Calculated properties

Crystal, System, Theory, Remark, ΔBE(W 4f) vs. defect-free bulk [eV]
2H-tungsten diselenide, "selenium–tungsten divacancy (V(Se)–V(W)), 2H polytype, at the measured lattice, charge 0, atom: W with 5 Se at 2.41 to 2.59 Å and 1 W at 2.90 Å, 2.4 Å from the defect", PBEsol ΔSCF on r2SCAN geometries, "such values missed their lab check, which had only other elements", 0.00